Calculated properties

With N12, we obtain for cubic CoGaSn (space group F-43m) a calculated electronic band gap of 0.00 eV.

Calculations on AuPS2 (space group Pm) (-1% biaxial strain in the (100) plane) with rVV10 yield a wavenumber of the lowest-lying optical phonon at the Brillouin zone centre (negative if imaginary) of 94.23 1/cm.